GGA-PBEsol run on ScLaBiFeO₆ (R3, rhombohedral) (remark: not the ground state) finished: maximum atom-resolved spin moment = 3.671 Bohr magnetons
r2SCAN+rVV10 run on lead metastannate (Cmcm, orthorhombic), neutral Pb antisite on the Sn site (Pb_Sn), 30-atom cell, μ_i = μ_i(pure element) (remark: doubtful: it includes the strain energy of another functional's geometry) finished: E_f = 2.55 eV
SevenNet-0 (machine-learned potential) run on β-copper mercury iodide (I4̄2m, tetragonal) finished: formation energy from the elements = -0.36 eV atom⁻¹
GGA-PBE run on Co₃Si (P6₃/mmc, hexagonal), (0001) surface, film 5.9 angstroms in thickness finished: average DOS within approximately ±0.2 eV of the Fermi level = 1.780 states/eV per atom
PET-OMat-S+D3(BJ) (machine-learned potential) run on hexagonal gallium(II) sulfide, 2D slab, 4-layer stack finished: cleavage energy = 0.30 J m-2
r2SCAN+rVV10 run on tolbachite (cupric chloride) (C2/m, monoclinic), Au incorporated on the Cu sublattice (Au_Cu), x_Au = 25% (remark: doubtful: the moment doesn't fit the electron count, so bands are partly filled on this k-mesh) finished: total spin moment m_s of the cell = 2.8 Bohr magnetons, maximum atom-resolved spin moment = 0.527 Bohr magnetons
optB88-vdW run on TaVS₅ (Pmm2, orthorhombic), 2D slab, thickness 1 layer (remark: doubtful) finished: WF = 5.77 eV
DFT-LDA run on geikielite (magnesium metatitanate) (R3̄, rhombohedral) finished: formation energy from the elements = -3.25 eV atom⁻¹; vs experiment: formation enthalpy = -1572.6 kJ/mol, or -3.2598 eV/atom (trigonal, 298 K)
GGA-PBEsol run on nitratine (sodium nitrate), neutral interstitial N (Nᵢ), 30-atom cell, μ_i = μ_i(pure element) (remark: doubtful: it includes the strain energy of another functional's geometry) finished: E_f = 2.29 eV
DFT-LDA run on ordered PbS₀.₆Se₀.₄ (R3̄m, rhombohedral) (remark: doubtful: it includes the strain energy of another functional's geometry) finished: formation energy from the elements = -0.56 eV atom⁻¹
GGA-PBEsol run on Sn₂Pt₂Se₅S₃, 2D slab (remark: doubtful) finished: ionization potential (IP) = 5.46 eV
PET-OMat-S (machine-learned potential) run on KC (Immm), (100) surface, 11.7 Å film finished: surface energy = 0.29 J m-2
GGA-PBEsol run on rock-salt hafnium monocarbide (Fm3̄m, cubic), (001) surface, film 6.9 angstroms in thickness finished: surface energy = 2.00 J m-2; vs experiment: HfC (phase not stated): mean surface energy = 2.13 J/m² (1723 K, multiphase equilibrium)
GGA-PBEsol run on BaCdAsF (P4/nmm, tetragonal), (100) surface, film 8.8 angstroms in thickness finished: surface energy = 0.66 J m-2
r2SCAN meta-GGA run on MgCd₃Zn₂O₆ (P3m1, trigonal) finished: a = 3.407 angstrom, length of lattice vector c = 16.81 angstrom
PET-MAD-S 1.6 (machine-learned potential) run on TaNbW₂S₇O (Cm, monoclinic) finished: volume = 18.3 Å³ per atom
DFT-LDA run on BaSrHf₂O₆ (I4̄2m, tetragonal) (remark: doubtful: it includes the strain energy of another functional's geometry) finished: formation energy from the elements = -3.70 eV atom⁻¹
HSE06 hybrid DFT run on ZrPI (P3m1, trigonal), 2D slab, thickness 1 layer (remark: doubtful) finished: ionization potential (IP) = 7.02 eV
GGA-PBE run on manganese disulfide (Pa3̄, cubic) finished: net magnetization = 0.33 Bohr magnetons per atom
r2SCAN+rVV10 run on VFeBi (F4̄3m, cubic), W incorporated on the vanadium sublattice (W_V), on 1 of 8 sublattice sites (remark: doubtful) finished: total spin moment m_s of the cell = 1 Bohr magnetons, maximum atom-resolved spin moment = 2.353 Bohr magnetons
GGA-PBE run on GaAl₂N₂As (P2₁, monoclinic), (100) surface, film 5.2 angstroms in thickness finished: ionization potential (IP) = 5.59 eV
vdW-DF-C09 run on NbSTe (R3m, rhombohedral), 2D slab, 2-layer stack finished: cleavage energy = 0.54 J m-2
PBE0@PBE run on Zn₃SSeTe (P3m1, trigonal), (112̄0) surface, film 8.1 angstroms in thickness finished: ionization potential (IP) = 6.45 eV
WC run on platinum tetrafluoride (Fdd2, orthorhombic), (010) surface, film 9.6 angstroms in thickness finished: WF = 8.19 eV
AM05 run on ScCu2N2Cl (P-6m2), (11-20) surface, 9.5 Å film finished: calculated band gap = 0.00 eV
SevenNet-l3i5 (machine-learned potential) run on NaBiTe2 (R-3m) finished: volume = 33.6 Å³ per atom
GGA-PBE run on Nb₂WCN₂ (Amm2, orthorhombic), (010) surface, film 17.7 angstroms in thickness finished: average DOS within approximately ±0.2 eV of the Fermi level = 0.292 states/eV per atom
GGA-PBE run on MgZnSi₂N₄ (P2/m, monoclinic) finished: enthalpy of mixing ΔH_mix from the R3̄m end members ZnSiN₂ and MgSiN₂ = -6.078 meV/atom
rVV10 run on ScGeSbTe₄ (R3m, rhombohedral), neutral Te vacancy (V_Te) (next to 3 Sb and 3 Sc), 28-atom cell, μ_i = μ_i(pure element) finished: E_f = 2.67 eV
SevenNet-l3i5 (machine-learned potential) run on SrCu₂O₃ (Pmmn, orthorhombic), (100) surface, film 7.9 angstroms in thickness finished: surface energy = 0.72 J m-2
GGA-PBE run on ordered SnAs₀.₇₅P₀.₂₅ (Pm3̄m, cubic) finished: a = 5.759 angstrom
GGA-PBEsol run on bismuth antimonide (R3m, rhombohedral) finished: a = 4.428 angstrom, length of lattice vector c = 11.44 angstrom, D_calc = 8.486 g/cm3, mean nearest-neighbour distance = 3.004 angstrom, mean bond length at the Sb site for 6-fold coordination = 3.200 angstrom; vs experiment: BiSb (R-3m): density = 8.392 g/cm³ (284.15 K, specific gravity of Bi-Sb alloy)